DFT results

formula  system  theory  remark  quadrupole coupling C_Q of ¹⁷O [MHz]
amorphous ternary oxide containing gallium and zinc in a mole ratio of 1 to 1  O atom (bonded to 3 Ga and 1 Zn at 1.92 to 2.18 Å), melt-quench model no. 3, without defects  HSE06 on r2SCAN geometries  such values missed their lab check; a learned potential made the glass  2.82